First-principles data

Formula; Space group; Functional; Result
Sr2CuZn3Ge4; P-4m2; r2SCAN meta-GGA; "mean Bader charge (Sr) 1.38 e; mean Bader charge (Cu) -0.13 e; mean Bader charge (Zn) 0.03 e; mean Bader charge (Ge) -0.68 e"
Na3Sc3SnO8; R-3m, No. 166; r2SCAN meta-GGA; "mean Bader charge (Na) 0.87 e; mean Bader charge (Sc) 2.08 e; mean Bader charge (Sn) 2.47 e; mean Bader charge (O) -1.41 e"
SmRhZn; Pnma, No. 62; r2SCAN meta-GGA; "mean Bader charge (Sm) 1.45 e; mean Bader charge (Rh) -1.36 e; mean Bader charge (Zn) -0.09 e"
CuRh3O6; Cmmm, No. 65; r2SCAN+U; "mean Bader charge (Cu) 1.19 e; mean Bader charge (Rh) 1.46 e; mean Bader charge (O) -0.93 e"